First-principles data

We ran HSE06@PBE on a (11-20) slab of trigonal SrBi2O6 (P-31m) (5.6 Å film) and found that its calculated Eg is 2.5 eV. Experiment gives bulk SrBi2O6 (PbSb2O6 type, P-31m) a band gap of 1.93 eV.

We ran PBEsol on the (001) surface of MgGa12 (Im-3) (11.6 Å film) and found that its average nearest-neighbor distance is 2.718 Å, its vertical distance between the film's topmost and bottommost nuclei is 10.32 Å and its shortest interatomic contact is 2.576 Å.

When a (10-10) slab of rhombohedral SrCa2MgAu4 (R-3m) (4.3 Å film) is calculated with PET-OMAD-S (machine-learned potential), the surface energy per unit area is 0.7 J m⁻².

When the neutral V_F defect (6-fold site) in tetragonal CsK2PdF5 (P4/mbm) (36-atom cell) is calculated with r2SCAN, the cell spin magnetic moment is 1 μB and the maximum local spin moment is 0.616 μB.

We ran r2SCAN+SOC on a (11-20) slab of rhombohedral BaPd2Ga (R-3m) (8.8 Å film) and found that its surface energy per unit area is 0.9 J m⁻².

We ran rVV10 on the neutral Li_i defect in hexagonal V2WMoS8 (P-6m2) (36-atom cell) and found that its density of electronic states g(E) within roughly 0.4 eV on either side of the Fermi level is 0.282 states/eV per atom, its spin polarization near the Fermi level is -32.38 %, its cell spin magnetic moment is 4.108 μB and its maximum local spin moment is 0.704 μB.

We ran vdW-DF on the neutral V_O defect (site 3 of 3) in triclinic Ba2LaRuO6 (P-1) (30-atom cell) (remark: not the ground state) and found that its cell spin magnetic moment is 7 μB and its maximum local spin moment is 1.660 μB.

We ran HSE03 on a (11-20) slab of hexagonal Ti2SnN (P63/mmc) (6.3 Å film) and found that its calculated Eg is 0.0 eV.

When the Te_Zn defect in chalcopyrite zinc tin phosphide (I-42d) (10% Te) is calculated with HSE06, the a-axis length is 5.719 Å, the unit-cell parameter c is 11.43 Å, the avg. dopant–NN distance (4 neighbors) is 2.811 Å and the lattice volume change on a per-atom basis is 2.478 %.

When a (010) slab of orthorhombic Ti3Pt2PdZn2Al (Amm2) (6.4 Å film) is calculated with PBEsol, the surface energy per unit area is 2.3 J m⁻².

When the Ga_Si defect (5-fold site) in orthorhombic La2TiRh4Si3 (C222) (1 in 9) is calculated with PBEsol, the density of electronic states g(E) within roughly 0.4 eV on either side of the Fermi level is 0.683 states/eV per atom.

We ran HSE06 on the Cd_Fe defect in tetragonal MnFe2ZnN (P4/mmm) (1 in 12) and found that its cell spin magnetic moment is 46.36 μB and its maximum local spin moment is 3.451 μB.